Computed values

With r²SCAN, we obtain for SnGe6Si in R3m (+2% biaxial strain in the (11-20) plane) a density of states within about 0.2 eV of the Fermi level of 0.020 states/eV per atom. With GGA-PBE, we obtain for Co₃Ag₃Sn₂ in R3m (spins ferromagnetic) a volume of 16.7 Å³/atom. Calculations on Ti₂MoCN₂ in P3m1 with PET-OMAD-S (machine-learned potential) yield an elastic constant C44 of 166.9 GPa, a Poisson's ratio (Hill average) of 0.277, a longitudinal speed of sound in a polycrystal of 8.287 km/s, a transverse speed of sound in a polycrystal of 4.606 km/s and an elastic Debye temperature of 717.6 K. Calculations on HfZrTi₂O₈ in Pmm2 with AM05 yield a calculated band gap of 2.01 eV. With GFN1-xTB (tight binding), we obtain for GeSi₅ in P6̄m2 a volume of 22.4 Å³/atom. Calculations on HfZrN₂ in P4/mmm with PET-OMAD-S (machine-learned potential) yield a lowest optical phonon at the zone centre (negative if imaginary) of 172.0 cm⁻¹. Calculations on EuGe2-type BaSi₂ with GGA-PBEsol yield a density of states within about 0.2 eV of the Fermi level of 0.335 states/eV per atom and a mean Fermi velocity of 5.512 10⁵ m/s. Calculations on Cd₂Hg₅S₇ in R3m with WC yield a volume of 25.7 Å³/atom. With GGA-PBE, we obtain for Pt7NiGe4Si4 in Pm (+1.5% biaxial strain in the (001) plane, other dimensions held) a mean distance to the nearest neighbour of 2.452 Å, a shortest distance from Ge to its first shell of neighbours of 2.507 Å and a longest distance from Ge to its first shell of neighbours of 3.045 Å. With PET-OMat-S (machine-learned potential), we obtain for FeCoB₂ in Pmn2₁ (remark: without LO-TO splitting) a highest zone-center phonon of 731 cm-1. With GGA-PBEsol, we obtain for a 2D slab of TaSTe (+1% biaxial strain in its plane) a density of states within about 0.2 eV of the Fermi level of 0.764 states/eV per atom, an energy relative to the unstrained cell of 2.183 meV/atom and a mean in-plane stress, positive in tension of 0.999 N/m. With PBE0@PBE, we obtain for BaSr₂S₃ in P3̄m1 a calculated smallest direct gap of 4.304 eV.